formula & symmetry & method & result \\
\hline
CaV2O6·4H2O & P-1 & r2SCAN+SOC & r²SCAN energy gap with spin-orbit interaction 3.35 eV \\
KCuCl2 & R-3m & r2SCAN+rVV10 & in-plane (ab) hole effective mass 26 m_e; effective hole mass along the crystallographic c axis 6.9 m_e \\
ZrFeIrGa & #216 & r2SCAN & Fe spin moment magnitude (with SOC) 2.59 μB \\
ScMn3Rh4 & #229 & r2SCAN & Js 1.30 T; spin polarization P at the Fermi energy 49 % \\
C12H10Br4Hg2N4 & #2 & r2SCAN+rVV10 shifted to the HSE06 gap & photon energy at which the direct absorption coefficient reaches 1 μm⁻¹ 2.86 eV; theoretical absorption onset relative to the band gap 0.07 eV; photon energy at which the direct absorption coefficient reaches 10 μm⁻¹ 3.21 eV; α_dir(589 nm) 0.00 per μm; limiting efficiency of a 0.5-micrometre-thick solar cell based on the direct absorption spectrum 6.0 % \\
La3NiPt2ZnSn2 & #38 & r2SCAN & ε″ (interband, 0.5 eV) 40; ε″ (interband, 0.75 eV) 32; ε″ (interband, 1 eV) 35; ε″ (interband, 1.25 eV) 33; ε″ (interband, 1.5 eV) 30; ε″ (interband, 2 eV) 18 \\
Y4Au2In5 & P2/m & r2SCAN & optical reflectivity R at 450 nm 50 %; optical reflectivity R at 550 nm 53 %; optical reflectivity R at 633 nm 55 %; optical reflectivity R at 650 nm 55 % \\
Cs2Ag2PdBr6 & #12 & HSE06 & theoretical smallest direct gap 2.62 eV; theoretical SOC-corrected band gap 2.37 eV \\
MnAuTe4 & #10 & r2SCAN+rVV10 & elastic tensor component C11 43.5 GPa; elastic tensor component C12 22.3 GPa; elastic tensor component C13 15.1 GPa; elastic tensor component C22 105 GPa; elastic tensor component C23 21.1 GPa; elastic tensor component C33 45.8 GPa \\
Nb6ZnIn & Cmmm & r2SCAN & average Bader volume per Nb atom 17.6 Å3; average Bader volume per Zn atom 16.5 Å3; average Bader volume per In atom 20.7 Å3 \\
ZnSbF6 & #148 & r2SCAN & electric field gradient Vzz at Zn -0.47 ×10²¹ V/m²; Zn quadrupolar asymmetry parameter ηQ 0.00; magnitude of CQ(Zn) 1.38 MHz; highest pure quadrupole resonance frequency of zinc 0.415 MHz; electric field gradient Vzz at Sb -0.86 ×10²¹ V/m²; Sb quadrupolar asymmetry parameter ηQ 0.00 \\
Cr2NiPd9 & #123 & r2SCAN & G 60.5 GPa; E-modulus 162 GPa; Poisson's coefficient ν 0.34; ρ_calc 10.7 g/cm³; bulk modulus under hydrostatic loading 173 GPa; universal anisotropy 1.2 \\